DFT results

DFT-r2SCAN run on ZrSe2, sheet finished: electron affinity (EA) = 5.1 eV
PBE+D3(BJ) run on ordered Mo0.75W0.25S1.25Se0.75 in P3m1, (0001)-plane biaxial strain: -0.8% finished: unit cell dimension a = 3.170 angstrom, c-axis length = 24.72 angstrom, theoretical density = 6.706 g/cm3, mean distance to the closest neighbouring atom = 2.429 angstrom, distance from molybdenum to the closest atom in its first coordination shell = 2.394 angstrom, first-shell Mo bond distance (max.) = 2.517 angstrom
DFT-PBE run on manganese distannide in I4/mcm (remark: doubtful) finished: total magnetic moment per atom = 0.8 μ_B/atom
PET-OMAD-S+D3(BJ) (machine-learned potential) run on Mg3CdZn4O8 in Pm, at 6 GPa finished: V/N = 12 A^3/atom
DFT (LDA) run on MnZnTe2 in R3m (remark: not the ground state) finished: formation energy from the elements = 0.1 eV/atom
r²SCAN+rVV10 run on Ti2OTeCl2 in Pmm2 finished: average DOS within approximately ±0.2 eV of the Fermi level = 0.550 states/eV per atom
DFT-HSE06 run on ordered AlP0.25As0.25Sb0.5 in P3m1, constrained to the Ga4PAsSb2 lattice finished: calculated Eg^dir = 0.930 eV
DFT-PBEsol run on CdSn2Te3 in P-3m1 finished: formation energy from the elements = -0.3 eV/atom